Computed values

LAK on r²SCAN geometries gives an O atom (bonded to 1 Ga and 3 Zn; 4.00 Å from the defect) at interstitial H (charge +1; as a hydroxyl; nearest metals Zn at 2.4 Å, Zn at 2.4 Å, Zn at 2.4 Å, Ga at 2.4 Å and In at 2.7 Å) in low-density amorphous InGaZnO4 (5.53 g/cm³) (remark: such values missed their lab check; a learned potential made the glass) a nuclear quadrupole coupling constant C_Q of ¹⁷O of 3.84 MHz.